DFT results

Crystal	Space group	Case	Theory	Remark	Density of states N(E) averaged over approximately EF ± 0.4 eV [states/eV per atom]
hexagonal VSi2	-	titanium substituting for vanadium (Ti_V), 11.1% Ti	r²SCAN	-	0.410
D019 Ni3Zr	-	neutral zirconium vacancy (V_Zr), 24-atom cell	r²SCAN+rVV10	-	1.093
hexagonal TaN	P6_3/mmc	neutral tantalum vacancy (V_Ta), 36-atom cell	r²SCAN	-	0.204
rhombohedral In2NAs	R3m	-	r²SCAN+D3(BJ)	-	0.159
hexagonal TaBiS4	P-6m2	germanium substituting for bismuth (Ge_Bi), 1 in 4	PBE+D3(BJ)	-	0.602
orthorhombic SnCuAg2	Pmm2	gold substituting for silver (Au_Ag) (site 1 of 3), 12.5% Au	PW91	-	0.261
Co3NiSi8	I4/mmm	Fe substituting for Ni, 1 in 4	GGA-PBEsol	-	0.325
C14 YMg2	P6_3/mmc	strontium substituting for yttrium (Sr_Y), 25% Sr	LDA	-	1.008
OsSe2	Pa-3	Br substituting for Se, 1 in 16	GGA-PBEsol	-	0.106
trigonal Pt2SeSTe2	P3m1	-	rev-vdW-DF2	doubtful	0.370
RuFeNiAl	F-43m	Ir substituting for Ru, 1 in 8	GGA-PBE	doubtful	0.739
orthorhombic Ti7ZrN4	Amm2	neutral titanium vacancy (V_Ti) (site 2 of 4), 24-atom cell	GGA-PBE	-	0.644
trigonal GaIn2As2Sb	P3m1	tellurium substituting for arsenic (Te_As) (next to 4 In), 1 in 8	RPBE+D3	-	0.129
Hf3Ti2N5	R-3m	-	r²SCAN	-	0.361
NiRu3Al4	Im-3m	Co substituting for Ni, 1 in 4	GGA-PBEsol	doubtful	0.569
orthorhombic MoTiSi2	Pmn2_1	-	r²SCAN	-	0.537
hexagonal TaBiN2S	P-6m2	neutral nitrogen vacancy (V_N) (4-fold site), 30-atom cell	r²SCAN	-	0.199
orthorhombic WTi3C2	Ima2	boron substituting for carbon (B_C) (next to 4 Ti and 2 W), 1 in 8	r²SCAN	-	0.607
rhombohedral Al4CuRu	R-3m	neutral copper antisite on the ruthenium site (Cu_Ru), 24-atom cell	rVV10	-	0.395
cubic AlPdLi2	F-43m	-	vdW-DF-cx	doubtful	0.374
Pd5InP	P4/mmm	As substituting for P, 16.7% As	r²SCAN	-	0.200
BaNbS3	P63/mmc	Bi substituting for Nb, 1 in 6	LDA	doubtful: the average over energy may be far from the value at the Fermi level itself, and can even change the other way	0.167
YRe2GeC	Cmcm	-	r²SCAN	-	0.517
orthorhombic WTaN2	Pmm2	arsenic substituting for nitrogen (As_N) (next to 6 Ta), 1 in 12	GGA-PBE	-	0.380